melilite-type Na2ZnV2O7(100) surface, NaO-terminated, with VO beneath, from the bulk band edges by HSE06 -> electron affinity 1.9 eV
6H-Ba3InRu2O9(0001) surface, terminated by a half-occupied layer of In, with 3 O beneath by r2SCAN -> site-projected magnetic moment of the outermost Ru atoms 1.33 Bohr magnetons
Ba8Pt5 (space group Amm2), (031) surface, ending in half a plane of Ba over Ba and Ba by r2SCAN -> workfunction 2.4 eV
InV3O9(100) surface (space group C2/c, No. 15), terminated by a half-occupied layer of In, with O beneath, from the bulk band edges by HSE06 -> valence band maximum below the vacuum level 9.2 eV